Computed values

We ran DFT-r2SCAN on an In atom dissolved interstitially in amorphous InGaZnO4 (Fermi energy at midgap) (remark: not checked against measurements; a learned potential made the glass) and found that its thermodynamically stable charge state is 3 e.

We ran PBEsol on HSE06 geometries on H_i-N_i in monoclinic hafnium dioxide (P2_1/c, monoclinic) (charge +1, spin 1/2, about C1 symmetry, nucleus: O with 3 Hf at 2.05 to 2.16 Å, 2.4 Å from the atom with the most spin) (remark: this charge is never the stable one) and found that its ¹⁷O isotropic hyperfine coupling constant is -16.4 MHz, its anisotropic ¹⁷O hyperfine coupling constant b (A∥ = a + 2b) is -19.0 MHz, its e²qQ/h for ¹⁷O is 0.65 MHz and its Voronoi spin population of the atom is 0.117 electrons.